DFT results

formula	space group	system	functional	theoretical band gap [eV]
Ni2TaTe3	P2_1/m, monoclinic	-	r2SCAN+rVV10	0.00
InScF6	R-3, rhombohedral	start: r²SCAN	GW (G0W0@r2SCAN)	10.52
NaSiP	P6_3mc, hexagonal	-	HSE06	1.32
olivine-type MnLiAsO4	-	-	r2SCAN+U	2.70